Computed values

* InAl7N8 (space group Cm), Bi on Al's site, an ordered alloy, on the 2a site with 4 N neighbours at a mean 1.91 Å: HSE maximum stable charge state 2 e, lowest stable net charge -1 e
* reaction between surface-bound AlCl and H that leaves Al and HCl adsorbed on an Al$_3$Ti(110) surface terminated by aluminum: harmonic transition-state theory on RPBE//rev-vdW-DF2 log₁₀(k$_1$/s⁻¹), forward step, per site with θ = 1 for each adsorbed reactant, T = 200 °C -5.9, log₁₀(k$_1$/s⁻¹), forward step, per site with θ = 1 for each adsorbed reactant, T = 300 °C -2.5, log₁₀(k$_1$/s⁻¹), forward step, per site with θ = 1 for each adsorbed reactant, T = 400 °C -0.1, log10 of the site-normalized backward rate constant in s⁻¹ at unit coverages, 300 °C 8.5
* N in place of O at the 180° domain wall on (010) in polar orthorhombic (Pca21) Hf0.5Zr0.5O2, with the tetragonal pattern kept and the polar layers in register, cations ordered in planes that alternate along c, charge -1, defect at (0.25, 0.25, 0.25) of the non-polar parent's cell, 4-fold O site, one defect per 53 Å² of wall: LDA on r2SCAN+rVV10 geometries (remark: not checked against measurements; uncorrected for its images' field, which can attract the wall) domain-wall binding energy of the defect (positive = bound) 0.006 eV, abs(E$_{domain}$ 1 − E$_{domain}$ 2) of the defect 0.006 eV
* OH-terminated 4H-SiC(0001) (one OH per surface Si atom), reaction O-H* + HfCl4 → O-HfCl3* + HCl, 10 Pa gas pressure, 0.98 nm² cell: transition-state theory on HSE06-D3(BJ)//r2SCAN+rVV10 (remark: not checked against measurements; on the hexagonally stacked one of this polytype's two terraces; with estimated vibrations) −k$_B$ d ln k$_{des}$/d(1/T) of the gaseous product at 250 °C 0.31 eV, log10(k$_{des}$/s⁻¹) of the gaseous product at 250 °C 11.6
* isolated neutral B–Br atom pair, lowest-lying state found, measured from the free-atom dissociation limit: scalar-relativistic CCSD(T) (remark: not checked against measurements) interaction energy at a separation of 0.125 Å 8360.7 eV, interaction energy at a separation of 0.15 Å 6031.6 eV, interaction energy at a separation of 0.2 Å 3447.8 eV, interaction energy at a separation of 0.25 Å 2184.3 eV, interaction energy at a separation of 0.3 Å 1496.1 eV, interaction energy at a separation of 0.35 Å 1063.2 eV
* OH-terminated MgO(111) with a bridging OH density of 13.1 nm⁻², surface O atom (bonded to H and 3 Mg, and to Al of the adsorbate; donating 2 H bonds to O; 0.3 Å above the adsorbate-free surface's top heavy atom) beside intact adsorbed AlMe2Cl, θ = 1.09 nm⁻²: PBEsol ΔSCF on r2SCAN+rVV10 geometries (remark: its lab check passed, but had no case like this) BE(O 1s) relative to E$_{vac}$ of the surface prior to adsorption (single-line experimental calibration) 534.96 eV, O 1s core-level shift with respect to the substrate line 2.60 eV
* amorphous Al$_2$O$_3$ with 7.2 OH per 100 Å² of surface, full inhibitor layer of FC6H4NH2 (bound by FC6H4NH2 + OH* → C6H5NF* + H2O), inhibitor coverage 3.6 nm⁻² (molecules), 1.11 nm² cell: rev-vdW-DF2//r2SCAN+rVV10 (remark: r2SCAN+rVV10 missed its lab check on layers' densities and losses; one patch of a glass that a learned potential made; the full layer is unfavourable at 200 °C and 100 Pa; the slab has a lower form) mean per-molecule reaction energy (ΔE) 0.17 eV, ΔE$_r$ of re-attaching the weakest-held molecule 0.37 eV
* the gas-phase reaction P(NMe2)3 + HF → PF(NMe2)2 + HNMe2: PBE0-D3(BJ) absolute value of the TS imaginary frequency 127 cm⁻¹, d$_{TS}$(F-H), breaking bond 1.982 Å, d$_{TS}$(P-N), breaking bond 2.371 Å, forming N-H bond length in the transition state 1.011 Å, forming P-F bond length in the transition state 1.795 Å
* In-Ga-Zn oxide (amorphous, 3:1:2 metal atomic ratio), In atom (bonded to 6 O at 2.11 to 2.47 Å), defect-free, melt-quenched sample 4: r²SCAN (remark: such values missed their lab check, which had only other elements; a learned potential made the glass) ¹¹⁵In quadrupolar coupling constant C_Q 174 MHz, EFG tensor asymmetry 0.65
* acetylacetone (enol) adsorbed on fluorinated wurtzite ZnO(10-10), with 11.9 F per nm², coverage 0.75 per nm², reacted: split into C5H7O2 (on Zn) and H (on O), 1 O-H bond opened: ωB97M-V//r2SCAN+rVV10 (remark: not checked against measurements; the surface is metastable, as it has a lower form; other products may be lower) energy of reactive adsorption from the gas phase, negative for exothermic adsorption -1.44 eV
* HfCp2Me2 adsorbed on Ru(0001), with a full layer of H in fcc hollows, 0.99 intact molecules per nm²: r2SCAN+rVV10 adsorbate net charge from Bader analysis -0.02 e, Δφ upon adsorption -0.03 eV
* Si–N bond cleavage in Si(NH$_2$)$_3$-NHBH$_2$ (a cluster model of SiBN) by HF in aqueous solution, 3 additional explicit water molecules, 1 M etchant, associative mechanism: LC-ωPBE-D3(BJ)/SMD//B3LYP-D4 (remark: this method missed its lab check) complexation free energy at 25 °C (reactant complex minus separated reactants) -2.6 kJ mol⁻¹, Gibbs energy of activation Δ‡G for TS1 measured from the isolated reactants (formation of the Si-F bond, 25 °C) 5.3 kJ mol⁻¹, free energy of intermediate 1 (adduct) at 25 °C with respect to the separated reactants -47.5 kJ mol⁻¹, Gibbs free energy of TS2 (Si–O bond formation and 2 H transfers) relative to the separated reactants at 25 °C 24.6 kJ mol⁻¹, second-intermediate free energy referenced to the free reactants (adduct, 25 °C) -58.6 kJ mol⁻¹, free energy of TS3 with respect to the isolated reactants at 25 °C for Si–N bond cleavage with 2 hydrogen transfers 32.5 kJ mol⁻¹
* Ga-doped ZnO (P63mc, 2.78% of Zn sites substituted, 1.2×10²¹ cm⁻³), periodic neutral impurities, r2SCAN lattice of the undoped host, spin-orbit coupling neglected: TASK on r2SCAN geometries (remark: the same calculation in HSE06 missed its lab check) c-axis electron conductivity mass of the pristine host under equivalent rigid-band n-type doping 0.447 m_e, conductivity effective mass perpendicular to c (pristine host, rigid-band model, same electron density) 0.467 m_e
* low-cristobalite SiO$_2$(101) with 4.9 F per nm², ligand transfer F* + SOCl2 → Cl* + SOFCl, which hands Cl to a top Si atom (originally bonded to 3 O and 1 F), 1.63 nm² supercell: HSE06-D3(BJ)//r2SCAN+rVV10 (remark: r2SCAN+rVV10 missed its lab check on barriers) intrinsic activation energy (relative to the adsorbed reactant) 2.54 eV, energy of the transition state relative to the isolated reactants 2.18 eV, reverse barrier from the adsorbed products 1.98 eV, highest overall barrier between any state and a later state, with the desorption step counted 2.54 eV
* gaseous NbH⁻, quartet, anion of: niobium monohydride: PBE0-D3(BJ)//ωB97X-D3(BJ) (remark: a ground state's spin is unsure) sextet energy relative to the quartet (without ZPE) -0.17 eV
* one argon atom on suspended defect-free monolayer 1H-MoS$_2$, at the equilibrium physisorption geometry: r2SCAN+rVV10 theoretical electronic bandgap at the Gamma point (periodic sheet, 81 atoms) 1.78 eV
* dissociation of Cl from adsorbed SiClOC(CH$_3$)(CHC(CH$_3$)(O)), leaving SiOC(CH$_3$)(CHC(CH$_3$)(O))* with Cl* also adsorbed, on the Ni/Si-terminated (111) facet of NiSi: harmonic transition-state theory on optB88-vdW//rev-vdW-DF2 (remark: the same calculation in rev-vdW-DF2 missed its lab check on barriers) log10(k$_f$/s⁻¹) at 200 °C 4.3, log10(k$_f$/s⁻¹) at 300 °C 5.7, log10(k$_f$/s⁻¹) at 400 °C 6.8
* BF$_2$(ads) → BF(ads) + F(ads) on the Mo(111) surface: RPBE//rev-vdW-DF2 (remark: not checked against measurements) reaction energy for separately adsorbed reactants and products -0.49 eV
* diamond cubic Si, Ni$_{i}$-Al$_{Si}$, lowest-energy structure taken separately for each charge: DD-r2SCAN min eig(P$_{ij}$), elastic dipole tensor, q = -1, E$_F$ − E$_{VBM}$ = 0 (positive for expansion) 3.8 eV, second-largest principal value of the elastic dipole tensor P$_{ij}$ at q = -1 with the Fermi level at the valence band edge (positive sign for expansion) 5.7 eV, elastic dipole tensor, max. principal value (q = -1, E$_F$ at VBM, > 0 for expansion) 7.4 eV
* reactant complex (RC) of the oxidative addition RhCl(PF3)2(g) + SiH2Cl2(g) → RhH(SiHCl2)Cl(PF3)2(g), 2S+1 = 1: PW6B95-D3(BJ)//ωB97X-D3(BJ) (remark: not checked against measurements) H − H(separated reactants) at 298 K -71.6 kJ mol⁻¹
* peroxide-type STH defect (q = +2) in a-In$_2$O$_3$, on atoms within a few Å of an O site at the top of the valence band, originally bonded to In at 2.14 Å, In at 2.21 Å, In at 2.31 Å, In at 2.31 Å, Fermi level at the conduction band minimum, against the perfect film: r²SCAN (remark: a learned potential made the glass; not checked against measurements, and a related check on crystals missed; one site in one model; the holes would rather be in the valence band) energy required to form the defect in charge state +2 1.91 eV
* vapor-phase elimination of atomic F from Ta(SiH$_3$)F$_4$ to give Ta(SiH$_3$)F$_3$: ωB97M-V//ωB97X-D3(BJ) (remark: not checked against measurements) bond dissociation energy D_0 5.95 eV
* 2H-AlN, Si$_{Al}$-O$_{N}$, lowest-energy structure taken separately for each charge: DD-r2SCAN (remark: the pair may not be bound; not checked against measurements) relaxation volume of the defect with charge +2, electron chemical potential at the VBM -3.0 Å³, relaxation volume of the defect with charge +2, electron chemical potential at the CBM 11.1 Å³, strain derivative of the defect formation energy, dE_f/dε, for biaxial tension in the (001) plane, q = +2, E$_F$ at the VBM 264 meV/%, formation energy change per unit tensile strain under [100] uniaxial stress, q = +2, E$_F$ at the valence band maximum 94 meV/%
* HfO2 (space group Pca21), interstitial Ru: DD-RSH-CAM r$_{min}$(Ru–O), charge state q = +5 1.88 Å, r$_{min}$(Ru–O), charge state q = +4 1.89 Å, r$_{min}$(Ru–O), charge state q = +3 1.94 Å, r$_{min}$(Ru–O), charge state q = +2 2.01 Å, r$_{min}$(Ru–O), charge state q = +1 2.00 Å, r$_{min}$(Ru–O), charge state q = 0 2.01 Å